With rVV10, we obtain for C$_8$H$_8$N$_{18}$O$_8$ in P-1, triclinic (+2% (001) biaxial strain) a hole mass (harmonic mean over directions) of 5.242 m_e, an energy relative to the unstrained cell of 0.892 meV/atom and a mean in-plane stress, positive in tension of 0.663 GPa.
With DFT (r2SCAN), we obtain for Sb2SeO6 in Ccce a hole mass (harmonic mean over directions) of 1.335 m_e and a median energy of the optical transitions of 6.215 eV.